First-principles data

Compound & Case & Theory & Remark & As 3d XPS chemical shift relative to the average binding energy inside defect-free In$_{0.5}$Ga$_{0.5}$As [eV] \\
\hline
Al$_{2}$O$_{3}$ on In$_{0.5}$Ga$_{0.5}$As(001) with As termination & As atom (bonded to 1 Ga at 2.45 Å, 1 Al at 2.58 Å and 1 In at 2.67 Å; 1.7 Å from the defect's centre; 0.8 Å into the In0.5Ga0.5As from the interface) at an As dangling bond (backed by one Al, one Ga and one In) with added F (charge -2; 0.1 Å into the In0.5Ga0.5As from the interface) in a stack & HSE06 ΔSCF & atoms' shifts narrowly missed their lab check; one small model of the interface; the alloy is an ordered stand-in; the passivant doesn't stay bonded at the defect; the defect has rebonded away from its first site & -0.84 \\